DFT results

[transition-state theory on optB88-vdW//r²SCAN+rVV10 (no better than guessing on published processes)] bare Ru(0001) versus amorphous Ta2O5 with 4.7 OH per nm², initial uptake of (ethylcyclopentadienyl)(pyrrolyl)ruthenium with no inhibitor, precursor at 10 Pa (remark: r2SCAN+rVV10 missed its lab check on sticking probabilities; first steps on ideal surfaces, not a film's selectivity; one patch of a glass that a learned potential made; the slab has a lower form; this approach missed its lab check on selectivity; uptake on Ru(0001) may be too high; uptake on Ta2O5 may be too high): log10 of the relative uptake rate on Ru(0001) versus Ta2O5 at 150 °C = 0.0, log10 of the relative uptake rate on Ru(0001) versus Ta2O5 at 250 °C = 0.0, log10 of the relative uptake rate on Ru(0001) versus Ta2O5 at 350 °C = 0.2